Simulation summary

Formula & System & Method & Remark & Result \\
\hline
sinoite (Si$_{2}$N$_{2}$O) & Si-site vanadium, charge 0, spin 1/2, about C1 symmetry, nucleus: Si with 1 O at 1.62 Å and 3 N at 1.71 to 1.73 Å, 3.07 Å from the atom with the most spin & PBEsol on HSE06 geometries & the isotropic part lacks core polarization & isotropic part of the ²⁹Si hyperfine tensor -13.7 MHz; ²⁹Si anisotropic hyperfine parameter b (with A∥ = a + 2b) -0.67 MHz \\
cubic BAs & Ti diffusing interstitially, path: the lowest for long-range travel, charge +1 & DFT (PBEsol) & a change of spin could lower the barrier; not checked against measurements & lowest principal value of the migration dipole tensor, P$_{saddle}$ − ⟨P$_{ground}$⟩ with the ground state averaged over its orientations (positive when it dilates the lattice) -6.0 eV; middle eigenvalue of ΔP = P$_{saddle}$ − ⟨P$_{ground}$ state⟩, with ⟨ ⟩ the average over orientations (positive for lattice expansion) 9.2 eV; largest principal value of the saddle-point elastic dipole tensor relative to the orientationally averaged ground-state dipole tensor (positive for lattice expansion) 13.3 eV \\
SiHOC(CF$_{3}$)(CHC(CF$_{3}$)(O))* → SiOC(CF$_{3}$)(CHC(CF$_{3}$)(O))* + H* on Ir(100) & - & harmonic transition-state theory on RPBE//rev-vdW-DF2 & the barrier may be far too high, as the top wasn't joined to the reactant; no saddle, as the path falls straight to the products & log10(k$_{1}$/s⁻¹), forward step, T = 200 °C 6.2; log10(k$_{1}$/s⁻¹), forward step, T = 300 °C 7.4; log10(k$_{1}$/s⁻¹), forward step, T = 400 °C 8.3; log10(k$_{rev}$/s⁻¹) at 300 °C, per site at unit coverages 2.1 \\
the gas-phase ligand exchange SnH(CH3)3 + BH3 → SnH2(CH3)2 + BH2CH3 & - & transition-state theory with Eckart tunneling on r2SCAN-D4//ωB97X-D3(BJ) & not checked against measurements & log10 k at 100 °C (high-pressure limit, k in cm³ molecule⁻¹ s⁻¹) -15.5; log10 k at 200 °C (high-pressure limit, k in cm³ molecule⁻¹ s⁻¹) -15.0; log10 k at 300 °C (high-pressure limit, k in cm³ molecule⁻¹ s⁻¹) -14.6; log10 k at 400 °C (high-pressure limit, k in cm³ molecule⁻¹ s⁻¹) -14.3 \\
Si$_{3}$Ge (P-4m2) doped with antimony to 1.9×10²⁰ cm⁻³ (1.56% of the germanium sites) & ordered alloy, periodically repeated neutral dopants, lattice constants fixed at the undoped r2SCAN values, no SOC & r2SCAN meta-GGA & the same calculation in HSE06 missed its lab check & computed doping-induced change in the separation of the host-like conduction and valence band edges -0.028 eV \\
corundum (Al$_{2}$O$_{3}$) & pair made of Al-site Zr and Al-site Zr (ZrAl–ZrAl), charge 0, atom: Zr with 6 O at 2.07 to 2.17 Å and 1 Zr at 2.61 Å, part of the defect & r2SCAN ΔSCF & such values missed their lab check, which had only other elements; the ground state's spin is unsure & Zr 3d initial-state CLS vs. Zr_Al (q = +1) -2.74 eV \\
8-formula-unit BaZrO$_{3}$ perovskite supercell with 6 Hf substituted for Zr & one quasirandom arrangement, vanishing stress tensor, sp. gr. P4/mmm & r2SCAN+rVV10 & not checked against measurements & CN_eff(Hf) 6; max. Hf displacement from ideal site 0.00 Å; mean bond distance around Zr 2.093 Å; shortest Zr–X bond (X = any bonded atom) 2.086 Å; CN_eff(Zr) 6; max. Zr displacement from ideal site 0.00 Å \\
pair of neutral Hf and Tl atoms in vacuum & lowest electronic state found, relative to the separated-atom limit & scalar-relativistic MP2 & not checked against measurements; lacks spin-orbit coupling, which matters here & potential energy of interaction with the atoms 2.2 Å apart 0.904 eV; potential energy of interaction with the atoms 2.4 Å apart -0.288 eV; potential energy of interaction with the atoms 2.6 Å apart -1.080 eV \\